Simulation summary

Within r2SCAN+rVV10, centrosymmetric orthorhombic (Pbcn) Hf0.5Zr0.5O2 with Gd dopants on 6.25% and Ta dopants on 6.25% of the metal sites (0 GPa, Hf14Zr14Gd2Ta2O64 quasirandom supercell, single configuration) is found to have a CN_eff(Ta) of 5.6, a mean bond distance of Ta to its bonded neighbours of 1.985 angstrom, a CN_eff(O) of 2.8 and a mean bond distance of O to its bonded neighbours of 2.084 angstrom.

the perovskite phase of KTaO3 ((001) epitaxial film at a biaxial misfit strain of -3%, P4mm phase) was studied in r2SCAN+rVV10 (remark: not checked against measurements; functionals give different space groups), where its CN_eff(Ta) equals 5.5, its largest Ta displacement magnitude u_max from ideal positions equals 0.19 angstrom and its largest O displacement magnitude u_max from ideal positions equals 0.01 angstrom.

tetragonal (P42/nmc) Hf0.5Zr0.5O2 with La on 12.5% of the cation sites and Ta on 12.5% of the cation sites (stress-free, one quasi-random Hf12Zr12La4Ta4O64 cell) was studied in r2SCAN+rVV10 (remark: the tetragonal cell is distorted, and is tetragonal only on average), where its CN_eff(Ta) equals 5.3, its mean bond distance of Ta to its bonded neighbours equals 1.970 angstrom, its CN_eff(O) equals 3.1 and its mean bond distance of O to its bonded neighbours equals 2.135 angstrom.

In/Ta co-doped tetragonal Hf0.5Zr0.5O2 (P42/nmc) with 6.25% In and 6.25% Ta on the cation sites (0 GPa, Hf14Zr14In2Ta2O64 quasirandom supercell, single configuration) was studied in r2SCAN+rVV10, where its CN_eff(Ta) equals 5.8, its mean bond distance of Ta to its bonded neighbours equals 2.011 angstrom, its CN_eff(O) equals 3.2 and its mean bond distance of O to its bonded neighbours equals 2.130 angstrom.

non-polar orthorhombic (Pbcn) Hf0.5Zr0.5O2 with La on 3.12% of the cation sites and Ta on 3.12% of the cation sites (stress-free, one quasi-random Hf15Zr15LaTaO64 cell) was studied in r2SCAN+rVV10, where its CN_eff(Ta) equals 5.7, its mean bond distance of Ta to its bonded neighbours equals 1.988 angstrom, its CN_eff(O) equals 2.8 and its mean bond distance of O to its bonded neighbours equals 2.087 angstrom.

Within r2SCAN+rVV10, rutile TiO2 codoped with 1 Ga_Ti and 1 Ta_Ti per 16 f.u. (lowest arrangement found, stress-free, space group Fmmm) (remark: not checked against measurements) is found to have a CN_eff(Ta) of 6, a largest Ta displacement magnitude u_max from ideal positions of 0.00 angstrom, an average Ga–ligand bond length of 1.970 angstrom, a shortest Ga–ligand distance of 1.970 angstrom, a CN_eff(Ga) of 6 and a largest Ga displacement magnitude u_max from ideal positions of 0.00 angstrom.

tetragonal (P42/nmc) Hf0.5Zr0.5O2 with Sc on 3.12% of the cation sites and Ta on 3.12% of the cation sites (stress-free, one quasi-random Hf15Zr15ScTaO64 cell) was studied in r2SCAN+rVV10, where its CN_eff(Ta) equals 4.6, its mean bond distance of Ta to its bonded neighbours equals 1.953 angstrom, its CN_eff(O) equals 3.3 and its mean bond distance of O to its bonded neighbours equals 2.139 angstrom.

Within r2SCAN+rVV10, anatase TiO2 with 1 Ca for Ti and 2 Ta for Ti in 8 formula units (lowest arrangement found, stress-free, space group P1) (remark: not checked against measurements) is found to have a CN_eff(Ta) of 5.9, a largest Ta displacement magnitude u_max from ideal positions of 0.18 angstrom, an average Ca–ligand bond length of 2.275 angstrom, a shortest Ca–ligand distance of 2.186 angstrom, a CN_eff(Ca) of 5.7 and a largest Ca displacement magnitude u_max from ideal positions of 0.09 angstrom.

Within r2SCAN+rVV10, P21/c ZrO2 co-doped with 3.12% Ta on the cation sublattice and 1.56% N on the anion sublattice (0 GPa, Zr31TaO63N quasirandom supercell, single configuration) is found to have a CN_eff(Ta) of 6.5, a mean bond distance of Ta to its bonded neighbours of 2.061 angstrom, a CN_eff(Zr) of 6.7, a mean bond distance of Zr to its bonded neighbours of 2.143 angstrom, a CN_eff(O) of 3.4 and a mean bond distance of O to its bonded neighbours of 2.140 angstrom.

Within r2SCAN+rVV10, P21/c HfO2 co-doped with 12.5% Ta on the cation sublattice and 6.25% N on the anion sublattice (0 GPa, Hf28Ta4O60N4 quasirandom supercell, single configuration) is found to have a CN_eff(Ta) of 6.6, a mean bond distance of Ta to its bonded neighbours of 2.069 angstrom, a CN_eff(Hf) of 6.7, a mean bond distance of Hf to its bonded neighbours of 2.126 angstrom, a CN_eff(O) of 3.4 and a mean bond distance of O to its bonded neighbours of 2.120 angstrom.

Within r2SCAN+rVV10, centrosymmetric orthorhombic (Pbcn) Hf0.5Zr0.5O2 with Ga dopants on 6.25% and Ta dopants on 6.25% of the metal sites (0 GPa, Hf14Zr14Ga2Ta2O64 quasirandom supercell, single configuration) is found to have a CN_eff(Ta) of 5.8, a mean bond distance of Ta to its bonded neighbours of 1.983 angstrom, a CN_eff(O) of 2.9 and a mean bond distance of O to its bonded neighbours of 2.072 angstrom.

Al/Ta co-doped tetragonal Hf0.5Zr0.5O2 (P42/nmc) with 3.12% Al and 3.12% Ta on the cation sites (0 GPa, Hf15Zr15AlTaO64 quasirandom supercell, single configuration) was studied in r2SCAN+rVV10, where its CN_eff(Ta) equals 5.9, its mean bond distance of Ta to its bonded neighbours equals 2.015 angstrom, its CN_eff(O) equals 3.1 and its mean bond distance of O to its bonded neighbours equals 2.116 angstrom.